## OH-terminated α-cristobalite SiO2(101) (single silanols, 4.9 nm⁻²), ordered monolayer of the silanetriol C6H8O3Si (O-H* + R-Si(OH)3 → O-Si(OH)2R* + H2O, R = phenyl)
BEEF-vdW on rev-vdW-DF2 geometries results
remark: not checked against measurements; the silanes aren't cross-linked; a small difference, which magnifies errors; at one density or more, includes a rearrangement of the surface
ΔE per added molecule (2.45 → 4.90 molecules/nm², ΔE < 0 favorable): 0.0 eV

## Ru(cyclo[C(CH2CH3)CCHCHCH])(dmpd) adsorbed on Ru(10-15), dmpd: 2,4-dimethylpentadienyl
optB88-vdW//rev-vdW-DF2 results
remark: the same calculation in rev-vdW-DF2 missed its lab check
formation energy with Ru(s), CH4(g) and H2(g) as reference states: 9.17 eV

## protolytic elimination of HCl from WO2Cl2 + HCOOH to form WO2(HCOO)Cl in the gas phase
transition-state theory with Eckart tunneling on r2SCAN-D4//ωB97X-D3(BJ) results
remark: the same calculation in ωB97M-V missed its lab check on rates; a lower saddle may exist
log10 of the high-pressure-limit rate constant (cm³ molecule⁻¹ s⁻¹) at 100 °C: -18.5
log10 of the high-pressure-limit rate constant (cm³ molecule⁻¹ s⁻¹) at 200 °C: -17.5
log10 of the high-pressure-limit rate constant (cm³ molecule⁻¹ s⁻¹) at 300 °C: -16.9
log10 of the high-pressure-limit rate constant (cm³ molecule⁻¹ s⁻¹) at 400 °C: -16.4

## hydroxylated wurtzite ZnO(0001) with 5.6 bridging OH/nm², reaction O-H* + Sn(tBu)(NMe2)3 → O-Sn(tBu)(NMe2)2* + HNMe2 (first ligand exchange), cell cross-section 1.08 nm² parallel to the surface
r2SCAN+rVV10 results
remark: the polar slab has an unscreened field
transition-state interatomic distance of the H–N bond made in the reaction: 1.34 Å
transition-state interatomic distance of the Sn–O bond made in the reaction: 2.10 Å
d(O–H) at the TS (bond cleaved): 1.18 Å
d(Sn–N) at the TS (bond cleaved): 2.32 Å
lower bound on the TS imaginary frequency: 909 cm^-1

## an isolated pair of neutral Tl and Pb atoms, lowest electronic state found, classical scattering by the repulsive part of the potential, by centre-of-mass energy
scalar-relativistic LDA results
remark: not checked against measurements
diffusion cross-section Q⁽¹⁾ at E = 100 eV: 6.26 Å²
diffusion cross-section Q⁽¹⁾ at E = 300 eV: 4.22 Å²
diffusion cross-section Q⁽¹⁾ at E = 1000 eV: 2.51 Å²
diffusion cross-section Q⁽¹⁾ at E = 3000 eV: 1.44 Å²

## gas-phase reaction InBr3(NH2Me) → InBr3 + MeNH2
ωB97M(2)//PBE0-D3(BJ) results
remark: this method missed its lab check
enthalpy of bond dissociation at 298 K: 130.9 kJ/mol

## interface between bcc Ta(110) and hcp Ru(0001), most stable of 3 small samples, stacked bottom to top, 9:11 surface unit cells, max. strain 0.1%, 5° twist between close-packed directions, the two interfacial planes randomly intermixed (~50% of atoms exchanged)
r2SCAN results
remark: the mixing is imposed, and needn't be stable
closest Ta–Ru contact between the tantalum below and the ruthenium above: 2.50 Å

## gaseous TiHF2, name: difluorohydridotitanium
ωB97X-D3(BJ) results
Hirshfeld charge of the titanium atom: 0.69 e
Hirshfeld charge of the hydrogen atom: -0.17 e
Hirshfeld atomic charge of each F: -0.26 e
Hirshfeld spin density on Ti: 1.00
Hirshfeld spin density on H: -0.01
Hirshfeld spin population on each F atom: 0.00

## W adatom on free-standing O-doped 1H-MoTe2 monolayer (one upper-face Te replaced by O)
r2SCAN+rVV10 results
remark: not checked against measurements; the top is a crossing of two electronic states; assumes that the spin changes freely
through-layer migration barrier for an atom landing on the upper face, relative to its landing site: 4.91 eV
energy barrier for penetration through the sheet from below, measured from the landing site: 0.87 eV

## zinc-blende GaAs (F-43m), Li on Ga's site, charge -2, no free-carrier scattering, 1e20 defects/cm³, 300 K, relaxation-time approximation
r2SCAN + T-matrix and Boltzmann transport results
remark: this method missed its lab check on dopants that give free carriers; the defect's scattering is probably a little low; the change in the bonds probably reaches beyond the atoms calculated
cut-off frequency below which phonon modes account for 50% of the lattice heat conduction: 1.4 THz
Λ_ph at 50% cumulative κ_ph: 210 nm

## OH-covered Cu2O(100) (5.6 bridging OH per nm²), a model for native Cu oxide, reaction HfCl4 → HfCl3* + Cl* at a full inhibitor layer of aniline (bound by aniline + OH* → C6H6N* + H2O; 4.2 per nm²), less one molecule per cell,, cell footprint 1.43 nm²
rev-vdW-DF2//r2SCAN+rVV10 results
remark: not checked against measurements; a lower path may exist; the top may be a constrained point on the way into the layer
apparent barrier (transition state vs. separated reactants): -0.37 eV
ΔE‡ shift of the TS level by the inhibitor (inhibited − uninhibited, best site on each): 0.44 eV

## pyridine adsorbed on amorphous Si3N4 with 4.3 NH2 and 4.3 NH per nm², coverage 0.86 per nm², intact
CCSD(T)-corrected RPA+rSE//r2SCAN+rVV10 results
remark: not checked against measurements; one small patch, and a learned potential made the glass; the surface is metastable, as it has a lower form
E_ad (negative values indicate attraction to the surface): -0.64 eV